DFT results

formula  space group  functional  formation energy [eV atom⁻¹]
La5TlTe4  I4/m, #87  r2SCAN+rVV10  -1.61
In2Ir2La5  Cmce, #64  r2SCAN meta-GGA  -0.65
Sn3InPt2Ba2  Cm, #8  r2SCAN meta-GGA  -0.81
SnGa2In  Pmmn, #59  r2SCAN meta-GGA  0.12
Li4FeWTe2O12  P1  r2SCAN+U  -1.81
Cs2CuF4  Cmce  r2SCAN meta-GGA  -2.55
Ho2CaS4  Pnma, #62  r2SCAN meta-GGA  -2.43
Pt4Fe  I4/m, #87  r2SCAN meta-GGA  -0.19
NpY3S4  R-3m, #166  r2SCAN meta-GGA  -2.22
PdCoLa2  Amm2, #38  r2SCAN meta-GGA  -0.35
Pu3BiK4O12  P-1, #2  r2SCAN+U  -2.41
Ir6WV  P4/mmm, #123  r2SCAN meta-GGA  -0.43
HgPbCsBr5  C2/c, #15  r2SCAN+rVV10  -1.08
BiSnHf6  Pm-3, #200  r2SCAN meta-GGA  -0.15
MnAgKBr5  C2/c, #15  r2SCAN+U+rVV10  -1.04
MgV2O10P2  P21/c, #14  r2SCAN+U  -2.64
Pt3Fe5  Cmmm, #65  r2SCAN meta-GGA  -0.24
N2H8BeF4  Pnma, #62  r2SCAN+rVV10  -1.50
MnTl2GeCl6  R-3, #148  r2SCAN+U+rVV10  -1.22
Ni6Fe5Cr  C2/m, #12  r2SCAN meta-GGA  -0.05
Fe21Nb2B6  Fm-3m, #225  r2SCAN meta-GGA  -0.17
K2ZnI4  P21  r2SCAN+rVV10  -1.27
In3YCl6  P21/c, #14  r2SCAN+rVV10  -1.67
Al3Pd4Hf  R-3m, #166  r2SCAN meta-GGA  -0.82
NaLa(SO4)2·H2O  P3121, #152  r2SCAN meta-GGA  -2.02
BeYCsSe3  Cmcm, #63  r2SCAN+rVV10  -1.66
ordered InSb0.5As0.5  P-4m2, #115  r2SCAN+rVV10  -0.26
CrInK2F6  Pmmn, #59  r2SCAN+U  -2.82
IrTi3C  Imma, #74  r2SCAN meta-GGA  -0.84
Ti2PdCu  Pmmm  r2SCAN meta-GGA  -0.31
Zn5Lu4Ge6  Cmc21, #36  r2SCAN meta-GGA  -0.55
Ga4B6O15  R3, #146  r2SCAN meta-GGA  -2.35